underdense amorphous InGaZnO₄ of density 5.53 g/cm³, O atom (of a hydroxyl; neighbours Ga at 1.94 Å (which has 4 O), Zn at 1.98 Å (4 O); H at 1.000 Å; 1.0 Å from the defect) at interstitial H (charge -1; as a hydroxyl; nearest metals Ga at 2.3 Å, Zn at 2.4 Å, Zn at 2.7 Å, Ga at 2.8 Å and In at 2.9 Å)
functional: LAK ΔSCF on r2SCAN geometries
remark: a learned potential made the glass; metals trap two of the electrons, and in HSE06 such forms are almost never as stable as charge +1; without the cell's charged background, about 0.2 eV higher per unit of positive charge
O 1s core-level binding energy shift relative to the O average in the defect-free film: 1.24 eV